{"formula": "SmPt2Si2 (samarium platinum silicide)", "sg": "P4/nmm", "case": "(112) facet", "xc": "r2SCAN", "surface energy [J/m2]": 1.3}
{"formula": "ErPtSi (erbium platinum silicide)", "sg": "Pnma", "case": "(301) facet", "xc": "r2SCAN", "surface energy [J/m2]": 1.7}
{"formula": "LuPt2Si (lutetium platinum silicide)", "sg": "Pnma", "case": "(101) facet", "xc": "r2SCAN", "surface energy [J/m2]": 1.6}